First-principles data

Calculations on an antipolar o-Hf0.5Zr0.5O2 (001) film (Pbca, freestanding, 6 cation layers thick) (Miller indices w.r.t. a = 10.0, b = 5.2, c = 5.1 Å, alternating Hf/Zr planes, clean, 1 V_O and 2 Gd_Hf per 53 Å², subsurface dopants (cation layer 2)) with PBEsol on r²SCAN+rVV10 geometries (remark: not checked against measurements; includes a lasting rearrangement of the host) yield a solution energy (taking up bixbyite Gd2O3 and giving off monoclinic HfO2) of -0.406 eV per Gd and a change on doping in the vacuum-level step (face near the dopants minus far face) of 1.04 eV.

With LDA on r²SCAN+rVV10 geometries, we obtain for a vacuum-separated ZrO2 (111) slab containing 6 cation planes and constructed from the non-centrosymmetric orthorhombic structure (space group Pca2_1) (polar axis c, OH⁻ and H⁺ added on the positive and negative faces (1 × each), co-doped 2 Gd for Zr and 1 O vacancy per 46 Å² cell, dopants in the negative face's top cation layer) (remark: not checked against measurements; includes a lasting rearrangement of the host) a solution energy (taking up bixbyite Gd2O3 and giving off monoclinic ZrO2) of -0.570 eV per Gd.